Calculated properties

Calculations on Ti6Ga2O (P-3m1) with r2SCAN yield a crystallographic density Dx of 5.569 g/cm³, an average nearest-neighbor distance of 2.246 Å, a unit cell dimension a of 5.721 Å, a lattice parameter c of 4.657 Å and a mean distance between the gallium site and the 12 closest atoms of 2.848 Å. Calculations on N2 Te1 Zr2 (P63/mmc) ((0001)-plane biaxial strain: +2%, cell clamped out of plane) with PBEsol (remark: without LO-TO splitting) yield a top zone-centre optical mode of 581 cm⁻¹. With PET-OMat-S (machine-learned potential), we obtain for Ca1 Te2 Zn1 (P-31m) an enthalpy of formation of -0.81 eV atom⁻¹. With PBEsol, we obtain for ordered Zn0.5Hg0.5Te (P3m1) a lowest q = 0 optical phonon frequency ν_opt (minus sign if imaginary) of 18.45 cm⁻¹.